Simulation summary

We ran PET-OMat-S (machine-learned potential) on a neutral nitrogen monovacancy (next to 4 Si) in cubic GeSi5N8 (space group F-43m) (28-atom cell, from the pure elements) and found that its defect formation energy is 4.12 eV.